Computed values

## rhombohedral Gd<sub>2</sub>Ir<sub>3</sub>Rh<sub>3</sub>C<sub>2</sub> (R-3m, No. 166), 1 + 1 superlattice
MS-B86bl results
calculated band gap: 0.0 eV

## CuSiAsS (R3m)
MACE-MPA-0 (machine-learned potential) results
shear modulus (Hill average): 29.83 GPa
Young's modulus (Hill average): 77.90 GPa
elastic constant C11: 112.4 GPa
elastic constant C12: 52.52 GPa
elastic constant C13: 34.99 GPa
elastic constant C33: 132.5 GPa